DFT results

PdZn2 (space group P-3m1)
functional: vdW-DF3-opt2
volume: 14.5 Å³/atom

Mg3Ru (space group P63/mmc, hexagonal)
functional: WC
volume: 17.5 Å³/atom

VPd7 (space group I4/mmm, tetragonal)
functional: MEAM (force field)
volume: 14.6 Å³/atom

InSbO4 (space group Cmcm)
functional: MS-PBEl
volume: 15.1 Å³/atom

Ca4SeTe3 (space group Cmmm, orthorhombic), uniaxially strained by +1.5% along [010]
functional: r²SCAN
volume: 31.2 Å³/atom

La2AlGe (space group C2, monoclinic)
functional: GGA-PBEsol
volume: 26.8 Å³/atom

CaBe2P2 (space group P-3m1)
functional: GGA-PBEsol
volume: 15.6 Å³/atom

VTaCN (space group P-6m2)
functional: GGA-PBEsol
volume: 11.4 Å³/atom